Calculations on NiCuAl (No. 44) (fixed PtCuAl cell) with HSE06 yield a computed band gap of 0.0 eV.

In the lab, unstrained Sc2Se3 (Fddd) shows a band gap of 2.13 eV. With revM06, we obtain for Sc$_{2}$Se$_{3}$ (scandium(III) selenide) (No. 71) ([010] axis strained uniaxially by +0.5%) a computed min. direct gap of 3.842 eV.